Computed values

[r²SCAN+rVV10 with HSE06 band edges] AuSn(10-11) on a ZnP2(001) substrate (remark: this method failed a lab check: a barrier's change between two metals on one substrate): Schottky barrier height for electrons = 1.10 eV, Schottky barrier height for holes = 1.02 eV
[r²SCAN+rVV10 with HSE06 band edges] MgF2(100) with a TlF3(010) overlayer: valence band lineup (TlF3 measured from MgF2) = 0.205 eV, conduction band lineup (TlF3 measured from MgF2) = -6.19 eV
[r²SCAN+rVV10] Sb2Te(0001)/CoGe(100) interface: W_sep = 1.23 J/m^2, shortest nearest-neighbour distance across the interface = 2.43 angstrom, ΔΦ (Sb2Te relative to CoGe) = -0.630 eV
[r²SCAN+rVV10 with HSE06 band edges] SmSI(0001) with a BaSi2O5(100) overlayer (remark: 4f levels left out): valence band lineup (BaSi2O5 measured from SmSI) = 0.0324 eV, conduction band lineup (BaSi2O5 measured from SmSI) = 3.54 eV
[r²SCAN+rVV10] I4/mmm TiGa3(112) on Fm-3m PrN(100): shortest nearest-neighbour distance across the interface = 1.92 angstrom, interfacial dipole shift = 1.50 eV
[r²SCAN+rVV10] NiAs(10-10)/LiTa3O8(110) interface: shortest nearest-neighbour distance across the interface = 1.96 angstrom, interfacial dipole shift = -0.233 eV
[r²SCAN+rVV10] RuSb2(110)/SiGe(110) interface: W_sep = 1.41 J/m^2, shortest nearest-neighbour distance across the interface = 2.32 angstrom, interfacial dipole shift = -0.535 eV
[r²SCAN+rVV10] P63/mmc Pt2Si3(10-10) on P4/mmm BaNb4O6(100): W_sep = 2.28 J/m^2, shortest nearest-neighbour distance across the interface = 1.73 angstrom, ΔΦ (Pt2Si3 relative to BaNb4O6) = 1.64 eV
[r2SCAN] amorphous SiO2/HfO2 gate stack with 50% Mg–50% Zr oxide dipole layer (remark: a learned potential made the glass): Vth change = -0.186 V, increase in total thickness (Δd) = 2.04 angstrom, energy per cation relative to the crystalline oxide = 0.220 eV
[HSE06+SOC] Hg0.375Cd0.125Mg0.5Te/Cd0.3125Mg0.6875Te heterojunction on a (110) CdTe substrate: conduction band lineup (Cd0.3125Mg0.6875Te measured from Hg0.375Cd0.125Mg0.5Te) = 0.669 eV, valence band lineup (Hg0.375Cd0.125Mg0.5Te measured from Cd0.3125Mg0.6875Te) = 0.317 eV, computed bandgap of Hg0.375Cd0.125Mg0.5Te = 1.31 eV, computed bandgap of Cd0.3125Mg0.6875Te = 2.29 eV
[r2SCAN] Pt3In–amorphous Al2O3 interface (remark: a learned potential made the glass; this method failed a lab check: effective work function on HfO₂): effective work function (EWF) = 4.88 eV
[r²SCAN+rVV10 with HSE06 band edges] Ag3Sn(001) on a NbO2(100) substrate (remark: this method failed a lab check: a barrier's change between two metals on one substrate): Schottky barrier height for electrons = 0.448 eV, Schottky barrier height for holes = 1.07 eV
[HSE06 with r²SCAN's spin-orbit shift] vertical HfNI/WS2 heterostructure of monolayers: computed bandgap of WS2 = 2.04 eV, computed bandgap of HfNI = 1.37 eV
[r2SCAN] NbRu on amorphous Al2O3 (remark: a learned potential made the glass): work function of the separated electrode = 4.05 eV, W_sep (unrelaxed) = 2.17 J/m^2
[r2SCAN] LiNb2O5 (Cmcm): magnetic moment per atom = 0.00 μ_B/atom
[r²SCAN+rVV10] BaAg5(10-10)/W2C(101) interface: W_sep = 2.74 J/m^2, shortest nearest-neighbour distance across the interface = 2.33 angstrom, ΔΦ (BaAg5 relative to W2C) = 0.00560 eV
[r²SCAN+rVV10 with HSE06 band edges] La2Zr2O7(110) with a PbSe(110) overlayer: valence band lineup (PbSe measured from La2Zr2O7) = 2.60 eV, conduction band lineup (PbSe measured from La2Zr2O7) = -2.64 eV
[r²SCAN+rVV10] HfW2(110)/AlN(11-20) interface (remark: this method failed a lab check: work of separation): W_sep = 2.92 J/m^2
[r2SCAN] Ta4GaC3 (P6_3/mmc): density = 13.58 g/cm³, ΔE vs. competing phases = -8 meV atom⁻¹, cohesion energy = 7.85 eV atom⁻¹, electronic density of states at the Fermi level N(EF) = 0.30 per eV per atom
[HSE06 with r²SCAN's spin-orbit shift] LaOBr on ZrSe2: computed bandgap of ZrSe2 = 1.08 eV, computed bandgap of LaOBr = 5.54 eV
[HSE06+SOC] In0.1875Al0.0625Ga0.75As/Al0.8125Ga0.1875As on GaAs(001): conduction band lineup (Al0.8125Ga0.1875As measured from In0.1875Al0.0625Ga0.75As) = 0.334 eV, valence band lineup (In0.1875Al0.0625Ga0.75As measured from Al0.8125Ga0.1875As) = 0.511 eV, computed bandgap of In0.1875Al0.0625Ga0.75As = 1.12 eV, computed bandgap of Al0.8125Ga0.1875As = 1.97 eV
[r²SCAN+rVV10 with HSE06 band edges] vertical YOBr/In2Se3-down heterostructure of monolayers: conduction band lineup (YOBr measured from In2Se3-down) = 1.84 eV
[r2SCAN] ordered LiTa0.25Nb0.75O3 (R3): elastic shear modulus = 72 GPa, modulus of elasticity = 181 GPa
[r²SCAN+rVV10] rhombohedral Ga2O3(0001)/cubic CdS(111)A interface: shortest nearest-neighbour distance across the interface = 2.25 angstrom
[r²SCAN+rVV10 with HSE06 band edges] NaF(100) with a K2PtS2(001) overlayer: valence band lineup (K2PtS2 measured from NaF) = 4.94 eV, conduction band lineup (K2PtS2 measured from NaF) = -1.49 eV
[r²SCAN+rVV10 with HSE06 band edges] InF3(01-12) with a Cs2PtC2(10-10) overlayer: valence band lineup (Cs2PtC2 measured from InF3) = 6.53 eV, conduction band lineup (Cs2PtC2 measured from InF3) = 1.61 eV
[r²SCAN+rVV10 with HSE06 band edges] WSe2(0001) with an InP(111)B overlayer, lattice match 2: valence band lineup (InP measured from WSe2) = 0.291 eV, conduction band lineup (InP measured from WSe2) = 0.258 eV
[r²SCAN+rVV10] Nb(110)/CsCl(110) interface: shortest nearest-neighbour distance across the interface = 2.67 angstrom, interfacial dipole shift = 3.37 eV
[r²SCAN with HSE06 band edges] InP(110)/TiSi interface (remark: this method failed a lab check: a barrier's change between two contacts on one III–V crystal; this method failed a lab check: a barrier's change between two nitrides or other such compounds on Si or Ge): Schottky barrier height for electrons = 0.207 eV, Schottky barrier height for holes = 1.13 eV
[r²SCAN+rVV10] single-layer SnS2 supported on TiN(100): Wad (unrelaxed) = 1.13 J/m^2, interfacial spacing = 2.70 angstrom, WF of the contact = 2.90 eV, vacuum level shift on adding the 2D layer = 2.16 eV
[r²SCAN+rVV10] HoTe(100)/cubic CdSe(100) interface (remark: this method failed a lab check: work of separation): W_sep = 0.916 J/m^2
[r²SCAN+rVV10] SrSe(100)/Na3OCl(100) interface: W_sep = 1.42 J/m^2, shortest nearest-neighbour distance across the interface = 2.40 angstrom, interfacial dipole shift = 0.396 eV